DFT results

With DFT-r2SCAN, we obtain for SnSi4O9 in No. 5 (remark: doubtful) a hole effective mass (harmonic mean over directions) of 2.974 m₀. Calculations on KY2F7 in No. 65 with mBEEF (remark: doubtful) yield a hole effective mass (harmonic mean over directions) of 2.302 m₀. With PBEsol+U, we obtain for SrP2O6 (strontium metaphosphate) in No. 12 a hole effective mass (harmonic mean over directions) of 2.570 m₀. Calculations on Mo3S3SeTe2 in No. 8 with r2SCAN+D3(BJ) yield a hole effective mass (harmonic mean over directions) of 0.987 m₀. With r2SCAN+D4, we obtain for Cu8SeO3 in No. 216 a hole effective mass (harmonic mean over directions) of 0.478 m₀ and an ω_max(Γ) of the simulation cell of 728.1 1/cm. With DFT-PBEsol, we obtain for ordered Sn0.5Si0.5HfO4 in No. 10 a hole effective mass (harmonic mean over directions) of 1.886 m₀, a polycrystalline shear modulus in the Voigt-Reuss-Hill approximation of 103.5 GPa, a VRH-averaged elastic modulus E of 268.6 GPa, a Hill-averaged Poisson ratio of 0.298 and a longitudinal sound speed in the polycrystalline material of 6.801 km/s. With DFT-r2SCAN, we obtain for Li2MgGeSe4 in I-4 a hole effective mass (harmonic mean over directions) of 0.597 m₀ and an ω_max(Γ) of the simulation cell of 353.6 1/cm. Calculations on RbNa2P in No. 59 with PBEsol+D3(BJ) (remark: doubtful) yield a hole effective mass (harmonic mean over directions) of 1.304 m₀. Calculations on Cu2PbGeCl6 in R-3 with DFT-r2SCAN yield a hole effective mass (harmonic mean over directions) of 2.166 m₀. With r2SCAN+D3(BJ)-ATM, we obtain for Ag2Li2ZrO4 in No. 12 a hole effective mass (harmonic mean over directions) of 1.220 m₀. Calculations on ordered Mg2NCl0.5I0.5 in No. 166 with DFT-r2SCAN yield a hole effective mass (harmonic mean over directions) of 0.366 m₀. With DFT-r2SCAN, we obtain for FrCuO2 in No. 63 (remark: doubtful) a hole effective mass (harmonic mean over directions) of 3.466 m₀. With DFT-PBEsol, we obtain for Ba2Ag5BiSe2S4 in C2/m a hole effective mass (harmonic mean over directions) of 0.957 m₀, a polycrystalline shear modulus in the Voigt-Reuss-Hill approximation of 17.74 GPa, a VRH-averaged elastic modulus E of 48.26 GPa, an ω_max(Γ) of the simulation cell of 305.6 1/cm, an energy of mixing ΔE_mix (reference states: Ba2Ag5BiS6 and Ba2Ag5BiSe6, both in space group C2/m) of 3.303 meV/atom and a Hill-averaged Poisson ratio of 0.360. With DFT-HSE06, we obtain for Al2InB2As5 in No. 8 a hole effective mass (harmonic mean over directions) of 0.323 m₀ and an energy of mixing ΔE_mix (reference states: Al3B2As5 and In3B2As5, both in space group Imm2) of 6.344 meV/atom. Calculations on BaRuCdH6 in No. 8 with DFT-r2SCAN (remark: doubtful) yield a hole effective mass (harmonic mean over directions) of 2.157 m₀. Calculations on Zn2ScIn3O8 in R-3m with SG4 yield a hole effective mass (harmonic mean over directions) of 1.264 m₀. With MGGAC, we obtain for Al2AsSbO8 in No. 65 a hole effective mass (harmonic mean over directions) of 1.350 m₀. With DFT-PBEsol, we obtain for LaSi2TaO8 in I-4 a hole effective mass (harmonic mean over directions) of 1.183 m₀, a polycrystalline shear modulus in the Voigt-Reuss-Hill approximation of 66.73 GPa, a VRH-averaged elastic modulus E of 181.2 GPa, a single-crystal elastic constant C11 of 358.2 GPa and a single-crystal elastic constant C12 of 189.6 GPa. Calculations on ZnSnO3 (zinc metastannate) in No. 12 with DFT (LDA) (remark: doubtful) yield a hole effective mass (harmonic mean over directions) of 2.687 m₀. Calculations on Sr2CdC3N6 in No. 12 with TASK yield a hole effective mass (harmonic mean over directions) of 1.353 m₀. With DFT-PBEsol, we obtain for Hf2SnTiO8 in No. 35 a hole effective mass (harmonic mean over directions) of 1.921 m₀, a polycrystalline shear modulus in the Voigt-Reuss-Hill approximation of 100.4 GPa, a VRH-averaged elastic modulus E of 260.6 GPa, a Hill-averaged Poisson ratio of 0.297 and a longitudinal sound speed in the polycrystalline material of 6.773 km/s. Calculations on CdInAsS in No. 160 with DFT-r2SCAN yield a hole effective mass (harmonic mean over directions) of 0.119 m₀, a polycrystalline shear modulus in the Voigt-Reuss-Hill approximation of 23.51 GPa, a VRH-averaged elastic modulus E of 62.19 GPa, a single-crystal elastic constant C11 of 96.89 GPa and a single-crystal elastic constant C12 of 42.06 GPa. Calculations on NaSbO2 (sodium antimonite) in No. 15 with DFT-PBEsol yield a hole effective mass (harmonic mean over directions) of 0.873 m₀, a polycrystalline shear modulus in the Voigt-Reuss-Hill approximation of 22.72 GPa, a VRH-averaged elastic modulus E of 57.20 GPa, an ω_max(Γ) of the simulation cell of 572.7 1/cm, a Hill-averaged Poisson ratio of 0.259 and a longitudinal sound speed in the polycrystalline material of 3.796 km/s. With DFT-PBEsol, we obtain for ScNaTe2 in P-3m1 a hole effective mass (harmonic mean over directions) of 0.250 m₀, a polycrystalline shear modulus in the Voigt-Reuss-Hill approximation of 21.13 GPa, a VRH-averaged elastic modulus E of 52.86 GPa, a single-crystal elastic constant C11 of 68.33 GPa and a single-crystal elastic constant C12 of 24.65 GPa. Calculations on BiSbS2O6F2 in No. 6 with optPBE-vdW (remark: doubtful) yield a hole effective mass (harmonic mean over directions) of 1.724 m₀. With DFT-PBEsol, we obtain for LuSbO4 in No. 88 (remark: doubtful) a hole effective mass (harmonic mean over directions) of 3.581 m₀. With r2SCAN+rVV10, we obtain for CdYAsSe in R3m a hole effective mass (harmonic mean over directions) of 1.461 m₀. With DFT-r2SCAN, we obtain for Pb2CdSnSe4 in No. 160 a hole effective mass (harmonic mean over directions) of 0.251 m₀. With AM05, we obtain for BaPb2O3 in No. 15 a hole effective mass (harmonic mean over directions) of 0.680 m₀. With DFT-r2SCAN, we obtain for YGaO2S in No. 99 (remark: doubtful) a hole effective mass (harmonic mean over directions) of 0.767 m₀. With MGGAC, we obtain for Ca3Al3Si2NbO14 in P321 (remark: doubtful) a hole effective mass (harmonic mean over directions) of 3.073 m₀. Calculations on Na2GeBr3Cl in No. 38 with DFT-PBEsol yield a hole effective mass (harmonic mean over directions) of 1.531 m₀ and an ω_max(Γ) of the simulation cell of 202.2 1/cm.